formula	system	functional	remark	⁷¹Ga QCC (C_Q) [MHz]
amorphous InGaZnO4	Ga atom (bonded to 4 O; 3.74 Å from the defect) at an O vacancy holding two H (charge 0; as two H on metals; the missing O was bonded to 3 In and 1 Zn; nearest metals In at 1.8 Å, Zn at 2.0 Å, In at 2.2 Å, In at 2.6 Å and Ga at 3.5 Å)	HSE06 on r2SCAN geometries	such values missed their lab check; a learned potential made the glass; includes a lasting rearrangement of the glass	-26.5